amorphous indium gallium zinc oxide with an atomic ratio of In:Ga:Zn = 1:1:2, O atom (bonded to 1 Ga and 2 Zn at 1.88 to 2.08 Å), quenched sample no. 4, free of defects / LAK on r2SCAN geometries (remark: such values missed their lab check; a learned potential made the glass) / ¹⁷O NMR quadrupolar coupling parameter C_Q: 4.16 MHz
TiSi₂ (Strukturbericht C54), (131) twin boundary, W on Ti site, 1 solute atom per 0.73 nm², axes chosen with a < b < c / RPBE (remark: not checked against measurements) / segregation energy at the most stable site, relative to a substitutional site in bulk TiSi₂ (negative = favorable segregation): 0.08 eV
interstitial O in amorphous InGaZnO4, at a site where it rests at charge 0 as a peroxide ion, with O bonded to Zn at 1.94 Å, In at 2.19 Å, and O bonded to In at 2.16 Å, In at 2.20 Å, In at 2.30 Å, Fermi level at the conduction band minimum, against ½O2 / HISS (remark: a learned potential made the glass; not checked against measurements, and a related check on crystals missed; one site in one model) / E^f (q = 0): 0.68 eV / E^f (q = -2): -1.57 eV
Nb (Im-3m, No. 229), substitutional Ti impurity / GGA-PBEsol (remark: this method makes the host too soft in shear; a doubtful electronic state; this method missed its lab check) / slope of the defect formation energy versus biaxial strain in the (110) plane (tensile positive): 6 meV/% / dE_f/dε (uniaxial stress ∥ [100], tensile ε > 0): 4 meV/%
zinc blende Al0.75Sc0.25N with Zn on 2.08% of the cation sites and Si on 2.08% of the cation sites, stress-free, one quasi-random Al34Sc12SiZnN48 cell / GGA-PBEsol (remark: not checked against measurements) / energy relative to the wurtzite phase: 91.2 meV per formula unit
non-crystalline HfSiO₄, reaction Si-O + H2O → Si-OH + H-O of one molecule with one Si-O bond, one reaction site chosen for a low transition state: 1.65 Å bond, attacked Si 4-fold coordinated by O, leaving O linked to 1 Si and 2 Hf, making angles of 102° and 127° with the bond / PBE0-D3(BJ) on r2SCAN+rVV10 geometries (remark: the same calculation in r2SCAN+rVV10 missed its lab check on reaction energies; a learned potential made the glass; other bonds change too; the search is unsure in glasses with a metal; the attacked bond doesn't fully break) / reaction energy relative to the gas-phase molecule and the pristine glass (negative = exothermic): -0.68 eV
hydroxylated monoclinic HfO2(-111), with 2.3 terminal OH and 2.3 bridging OH per nm², O atom (bonded to C, and to Hf of the surface) of intact adsorbed acetic acid, coverage 0.76 per nm² / r2SCAN+rVV10 (remark: at best metastable, as a reacted form is lower) / oxygen–carbon bond length: 1.25 Å / bond length between adsorbate O and surface Hf: 2.18 Å / height above the topmost non-hydrogen atom of the adsorbate-free surface: 0.4 Å
the product complex of the gas-phase silylation Rh(hfac)(CO)2 + SiH4 → Rh(SiH3)(CO)2 + Hhfac, singlet; Hhfac: hexafluoroacetylacetone (enol), hfac: hexafluoroacetylacetonate / ωB97X-D3(BJ) / S_rel (298 K, 1 bar, separated reactants as zero): -131.3 J/(mol K) / Hirshfeld group charge Q of the atoms originating from the first reactant: -0.06 e